DFT results

TASK on r2SCAN geometries predicts that heavily doped InGaZnO₄ (R3m) in which 3.1×10²¹ titanium atoms per cm³ replace 25% of the indium atoms (crystal with Ga and Zn in separate layers, periodic array of neutral dopants, at the undoped r2SCAN lattice, no spin-orbit coupling) (remark: not checked against measurements; dopant states pin the Fermi level, so the carrier count is an estimate) has a mean energy of the second-lowest majority-spin Ti d level in the conduction band (above the valence band edge) of 4.20 eV, a bottom of the second-lowest majority-spin Ti d level in the conduction band (above the valence band edge) of 4.05 eV, a top of the second-lowest majority-spin Ti d level in the conduction band (above the valence band edge) of 4.34 eV, a filling of the second-lowest majority-spin Ti d level in the conduction band of 0.0 % and a share on Ti of the second-lowest majority-spin Ti d level in the conduction band of 85 %.